First-principles data

orthorhombic Cu$_{5}$Al$_{6}$ (Immm) by hybrid DFT (HSE06) -> calculated E$_{gap}$ 0.00 eV
orthorhombic Ga$_{3}$Sn$_{5}$ (Pmmm) by MS-PBEl (remark: doubtful: it includes the strain energy of another functional's geometry) -> ΔE$_{f}$ 0.04 eV atom⁻¹
monoclinic MgZn$_{3}$O$_{4}$ (Cm) by DFT (r2SCAN) -> ΔE$_{f}$ -1.98 eV atom⁻¹
monoclinic TiRh$_{2}$Al$_{5}$ (Cm), at the lattice parameters of TiNi$_{2}$Al$_{5}$ by DFT (r2SCAN) -> mean density of states in a window of roughly ±0.2 eV centred on E$_{F}$ 0.489 states/eV per atom
tetragonal Nb$_{3}$B$_{2}$ (P4/mbm), (001) in-plane biaxial strain of +2.4% by DFT (LDA) -> mean density of states in a window of roughly ±0.2 eV centred on E$_{F}$ 0.282 states/eV per atom
GaAlPAs (P3m1), +3% biaxial strain in the (0001) plane by MS2 -> electron effective mass 0.11 mₑ
tetragonal CrPt$_{2}$Cd (P4/mmm), +1.2% uniaxial deformation along [110] by DFT (r2SCAN) -> mean density of states in a window of roughly ±0.4 eV centred on E$_{F}$ 0.676 states/eV per atom, largest single-site spin moment (m$_{max}$) 3.021 μB, energy relative to the unstrained structure 1.198 meV/atom, uniaxial tensile stress (negative in compression) 1.796 GPa
hexagonal ZnSnSSe (P6$_{3}$mc), (0001) in-plane biaxial strain of +0.5% by GLLB-SC -> electron effective mass 0.46 mₑ
Ga3AlTeSe3 (P3m1), +1.5% biaxial strain in the (0001) plane by rev-vdW-DF2 -> V/N 27.0 Å^3/atom
Pt6Te5S (R32) by DFT (r2SCAN) -> V/N 21.1 Å^3/atom
tetragonal Zr$_{3}$TiO$_{8}$ (I$\bar{4}$2m), (001) in-plane biaxial strain of +0.8% by DFT-PBEsol -> V/N 11.0 Å^3/atom
orthorhombic Mg$_{5}$Ir$_{6}$Al (Immm) by vdW-DF-cx -> ΔE$_{f}$ -0.37 eV atom⁻¹